Computed values

Formula  System  Theory  Remark  Arrhenius activation energy of the reaction from the adsorbed state at 250 °C [eV]  log k (base 10, k in s⁻¹) for the surface reaction from the adsorbed state at 250 °C
OH-terminated amorphous Al₂O₃ (7.2 OH nm⁻²)  reaction [C2H3O2]* + Ru(EtCp)2 → EtCp* + [C2H3O2]Ru(EtCp)* (Ru(EtCp)2 = bis(ethylcyclopentadienyl)ruthenium) at a full inhibitor layer of acetic acid (bound by AcOH + OH* → C2H3O2* + H2O; 5.4 per nm²), 1.11 nm² surface unit cell, gas-phase pressure of 10 Pa  transition-state theory on optB88-vdW//r²SCAN+rVV10  not checked against measurements; crowded by its periodic images; from a constrained structure, not a true saddle; one patch of a glass that a learned potential made; the reference layer relaxed to a lower form; the slab has a lower form; with estimated vibrations  5.08  -37.1